{"formula": "H* on Al-terminated Al3Ti(110) pre-covered with 21.4 H nm⁻²", "case": "supercell area of 1.4 nm²", "xc": "RPBE//rev-vdW-DF2", "remark": "the same calculation in rev-vdW-DF2 missed its lab check on clean surfaces; the surface itself rearranges", "E_form (ref. H2(g)) [eV]": 0.25, "ΔE_ads relative to the clean surface (positive = weaker adsorption) [eV]": 0.24}
{"formula": "atomic H adsorbed on Si-terminated PtSi(011) (axes b < a < c) precovered with 2.5 H per nm²", "case": "1.58 nm² cell", "xc": "optB88-vdW//rev-vdW-DF2", "remark": "the same calculation in rev-vdW-DF2 missed its lab check on clean surfaces", "E_form (ref. H2(g)) [eV]": -0.63, "ΔE_ads relative to the clean surface (positive = weaker adsorption) [eV]": 0.01}
{"formula": "substitutional N on an O site near the amorphous Al2O3/amorphous InGa3Zn2O8 interface", "case": "0.2 Å into the amorphous InGa3Zn2O8 from interface 1, at a site bonded to 1 Al + 1 Ga + 1 Zn, Fermi level at the VBM of amorphous InGa3Zn2O8, against N2 molecules and O2 molecules", "xc": "HSE06", "remark": "one site in one model; not converged with the cell's size; not checked against measurements", "formation energy, charge state +1 [eV]": 2.51}
{"formula": "interstitial oxygen close to the interface of SiO2 with the (001) face of silicon (model 3)", "case": "2.4 Å deep into amorphous SiO2 (interface 1), Q = 0 bonded to 2 Si, Q = -2 bonded to 2 Si, Fermi level at the Si valence band maximum, with respect to O2 molecules", "xc": "HSE06", "remark": "one site in one model; its depth differs with its charge; not checked against measurements", "formation energy, charge state -2 [eV]": 2.76}
{"formula": "an O vacancy near the interface of amorphous Al2O3 on β-Ga2O3(-201)", "case": "3.4 Å into the amorphous Al2O3 from interface 1, at a site bonded to 3 Al, Fermi level at the VBM of β-Ga2O3, against O2 molecules", "xc": "r²SCAN", "remark": "one site in one model; not checked against measurements", "formation energy, charge state +1 [eV]": 3.23, "formation energy, charge state 0 [eV]": 6.09}
{"formula": "CH3CHCHC adsorbed on Al/Cu-terminated η2-CuAl(001) (axes b < c < a)", "xc": "RPBE//rev-vdW-DF2", "remark": "the same calculation in rev-vdW-DF2 missed its lab check", "ΔE_form (ref. CH4(g) and H2(g)) [eV]": 5.46}
{"formula": "missing O atom near the interface of an Al2SiO5 film on GaN(0001)", "case": "5.0 Å into the amorphous Al2SiO5 from interface 1, the Ga face, (0001), of GaN against Al2SiO5, at a site bonded to 2 Al + 1 Si, Fermi level at the VBM of GaN, against O2 molecules", "xc": "r²SCAN", "remark": "one site in one model; not checked against measurements", "formation energy, charge state +1 [eV]": 4.34, "formation energy, charge state 0 [eV]": 5.91}
{"formula": "Si vacancy near the HfSiO4/Si(001) interface", "case": "upper Si(001)/HfSiO4 interface 1, 1.8 Å into the Si, site with 4 Si bonding partners, E_F at the VBM of Si, against Si", "xc": "HSE06", "remark": "one site in one model; a nearby site is lower; a lower state of another sort isn't counted; the defect moves or rebonds away from this site; not checked against measurements", "formation energy, charge state +2 [eV]": 2.26}
{"formula": "Ga on Si's site near the interface of amorphous SiO2 on amorphous InGaZnO4", "case": "0.3 Å into the amorphous SiO2 from interface 2, at a site bonded to 4 O, Fermi level at the VBM of amorphous InGaZnO4, against α-Ga and Si", "xc": "HISS", "remark": "one site in one model; a hybrid's energy for a metal is a doubtful reference; not checked against measurements", "formation energy, charge state +1 [eV]": 4.14, "formation energy, charge state 0 [eV]": 5.09, "formation energy, charge state -1 [eV]": 6.49}
{"formula": "cyclo[CCHCHCHCH]* on Si/Ti-terminated Ti5Si3(0001)", "xc": "optB88-vdW//rev-vdW-DF2", "remark": "the same calculation in rev-vdW-DF2 missed its lab check; the program warned about an electronic state", "ΔE_form (ref. CH4(g) and H2(g)) [eV]": 4.26}
{"formula": "SiH3SiHSiH3 adsorbed on Si-terminated IrSi(011) (axes b < a < c) precovered with 7.6 Si per nm²", "case": "1.57 nm² cell", "xc": "rev-vdW-DF2", "remark": "this method missed its lab check on clean surfaces", "ΔE_form (ref. SiH4(g) and H2(g)) [eV]": -1.07}
{"formula": "COOH adsorbed on Rh(111) precovered with 1.9 (Cp) per nm²", "case": "1.57 nm² cell", "xc": "RPBE//rev-vdW-DF2", "remark": "the same calculation in rev-vdW-DF2 missed its lab check on clean surfaces", "E_form (ref. H2O(g), CH4(g), H2(g)) [eV]": 2.19}